Within r2SCAN+rVV10, TiMgK₂O₄ in Pca2₁, no. 29 is found to have an average volume per atom of 15.7 A^3/atom. Ti₁₆Bi₈O₄₃ in P1, no. 1 was studied in HSE06, where its calculated electronic band gap equals 2.22 eV. In₃OTe in Pm-3m, no. 221 was studied in r2SCAN+rVV10, where its mass density equals 6.85 g/cc, its decomposition energy (negative if stable) equals 457 meV per atom, its cohesive energy E_c equals 3.01 eV/atom and its density of states at the Fermi level equals 0.58 per eV per atom. SnHgAg₂Te₄ in Pmn2₁, no. 31 was studied in r2SCAN+rVV10, where its net magnetization equals 0.00 Bohr magnetons per atom. Sr₅As₂Te₂ in Cmcm, no. 63 was studied in r2SCAN+rVV10, where its average volume per atom equals 36.4 A^3/atom. Within r2SCAN, Ti₅Ba₂O₉ in P4/mmm, no. 123 (remark: the magnetic order is undecided) is found to have a largest atom-resolved magnetic moment of 0.35 μ_B, a net magnetization of 0.02 T, an abs((N_↑ − N_↓)/(N_↑ + N_↓)) at E_F of 37 % and an energetic preference for ferromagnetism over the lowest-lying alternative ordering of -4 meV per magnetic atom. A neutral N vacancy (V_N) in TiMn₃N₄ in Pm-3m, no. 221 (N-rich conditions) was studied in r2SCAN, where its defect formation energy equals 0.84 eV. Sc3ThZrCN4 in C2/m was studied in r2SCAN, where its B_0 equals 177 GPa. Within r2SCAN+rVV10, K2SbOF5 in C2/m is found to have a mass density of 3.79 g/cc, a decomposition energy (negative if stable) of 13 meV per atom and a cohesive energy E_c of 4.01 eV/atom. Within the study of doping limits (r2SCAN+rVV10, against HSE06's band edges), MgCaTeSe in P6₃mc, no. 186 is found to have a p-type Fermi-level pinning energy above the valence-band maximum of -0.35 eV, an n-type doping limit below the CBM of 0.34 eV and a larger of the doping-limit offsets E_C − E_lim(n) and E_lim(p) − E_V of 0.34 eV. Within r2SCAN, the (110) facet of Ni₅Si₄ in P2₁/m, no. 11 (ISPIN = 1) is found to have an E_surf of 1.93 J m-2. Within r2SCAN, the (010) surface of Ca2MgScAlSiO8 in P21/m is found to have an E_surf of 1.55 J m-2. Within r2SCAN, YZnF5 in C2/c is found to have a B_0 of 97 GPa. Within r2SCAN, Ca₅O₄S in R-3m, no. 166 is found to have a B_0 of 100 GPa. The (001) facet of Bi₁₇GdTe₁₇Se₁₈S in P1, no. 1 was studied in r2SCAN+rVV10 (remark: may be polar), where its E_surf equals 0.37 J m-2. The (100) facet of HfPb₂O₄ in P4₂/mbc, no. 135 was studied in r2SCAN, where its E_surf equals 0.40 J m-2.